gaseous Pt(C8H8NO)2 (C8H8NO has SMILES CC([O-])=Cc1ccccn1), from a hypothetical P21/c polymorph, 2 formula units per primitive cell, isotypic with the Pd analogue
functional: r²SCAN on an unrelaxed geometry taken from a crystal
energy of the S = 1 state relative to the S = 0 state: 228 kJ/mol

gaseous Ti(C3H9SSi)2(C5H5)2 (C3H9SSi has SMILES C[Si](C)(C)[S-]), from the crystalline phase in P21/c with Z_prim = 8
functional: r²SCAN on an unrelaxed geometry taken from a crystal
energy of the S = 1 state relative to the S = 0 state: 180 kJ/mol